Simulation summary

We ran r²SCAN on Zr2VS2Se4 (P3m1) (remark: doubtful: it includes the strain energy of another functional's geometry) and found that its formation energy per atom is -1.36 eV atom⁻¹.

We ran optB86b-vdW on ZnNaSeH (No. 166) and found that its formation energy per atom is -0.59 eV atom⁻¹.

When TiReS2Te2 (P3m1) is calculated with HSE06+D3(BJ), the formation energy per atom is -0.59 eV atom⁻¹.

We ran r²SCAN on LaAu5 (P6/mmm) and found that its formation energy per atom is -0.49 eV atom⁻¹.

When Rb₂Na₂ThO₄ (rubidium sodium thorium oxide) (No. 12) is calculated with r²SCAN, the formation energy per atom is -2.29 eV atom⁻¹.

We ran r²SCAN on the Ag-Ga compound Ag₂Ga₃ (No. 164) and found that its formation energy per atom is 0.12 eV atom⁻¹.

We ran r²SCAN on the La-Ag-Pt compound LaAg₂Pt₃ (No. 65) and found that its formation energy per atom is -0.59 eV atom⁻¹.

We ran vdW-DF2 on the Ta-Pt-Pd compound Ta₂PtPd (No. 38) and found that its formation energy per atom is -0.29 eV atom⁻¹.

We ran r2SCAN+D3(BJ) on LiNa₃H₄Se₄ (No. 1) (remark: doubtful: it includes the strain energy of another functional's geometry) and found that its formation energy per atom is -0.70 eV atom⁻¹.

When ZnAlBiS (zinc aluminum bismuth sulfide) (No. 160) is calculated with HSE06 (remark: doubtful: it includes the strain energy of another functional's geometry), the formation energy per atom is -0.39 eV atom⁻¹.

When the Ta-Mo-Au compound TaMoAu (No. 65) is calculated with rSCAN (remark: doubtful: it includes the strain energy of another functional's geometry), the formation energy per atom is -0.04 eV atom⁻¹.

When Hf4ZrS6Se4 (P3m1) is calculated with rVV10, the formation energy per atom is -1.53 eV atom⁻¹.

We ran r²SCAN on the Rh-Cd-Sn compound Rh₂CdSn₃ (No. 69) and found that its formation energy per atom is -0.19 eV atom⁻¹.

We ran MACE-MPA-0 (machine-learned potential) on GdGaO₃ (gadolinium gallium oxide) (No. 167) and found that its formation energy per atom is -2.77 eV atom⁻¹.

When Zn₄CdSeTe₄ (No. 160) is calculated with PBEsol, the formation energy per atom is -0.42 eV atom⁻¹.

When Ta₅W₃N₈ (tantalum tungsten nitride) (No. 12) is calculated with MACE-MPA-0 (machine-learned potential), the formation energy per atom is -0.71 eV atom⁻¹.